DFT results

## stannite Cu2MnSe4Sn(001), terminated by half a plane of Cu, with 2 Se, pattern: 1 of 2 that end so beneath
r²SCAN results
directionally averaged tensile surface stress: 0.1 N/m

## RhSnS (space group P21/c), (001) surface, ending in Sn over RhS
r²SCAN results
directionally averaged tensile surface stress: 0.3 N/m

## GePd5(110) (space group C2/m), Pd-terminated, with Pd and Pd beneath
r²SCAN results
directionally averaged tensile surface stress: 1.5 N/m

## Au2Ba8Pt(221) (space group C2/m), Au-terminated, with Ba beneath
r²SCAN results
directionally averaged tensile surface stress: 0.3 N/m

## ErSbZr(001) (space group I4/mmm), Er-terminated, with Sb beneath
r²SCAN results
directionally averaged tensile surface stress: -0.8 N/m

## LiRhIn2 (space group Fm-3m), (111) surface, ending in half a plane of Li over In
r²SCAN results
directionally averaged tensile surface stress: 2.1 N/m

## baddeleyite O2Ti(010), terminated by half a plane of O, with O beneath
r²SCAN results
directionally averaged tensile surface stress: 0.5 N/m

## Br5Te4U(001) (space group P-1), Br-terminated, with Br and Br beneath
r²SCAN+rVV10 results
directionally averaged tensile surface stress: 0.2 N/m